When Ti2Ta2CoAl7 (Imm2) is calculated with PET-OMat-S (machine-learned potential), the formation energy is -0.33 eV/atom.
We ran r²SCAN on Cr2Ca3O7 (#139) (remark: not the ground state) and found that its formation energy is -2.75 eV/atom.
When Be2Cd5STe6 (#8) is calculated with PET-OMat-S+D3(BJ) (machine-learned potential), the formation energy is -0.37 eV/atom.
When PbPd5P (#123) is calculated with r²SCAN, the formation energy is -0.44 eV/atom.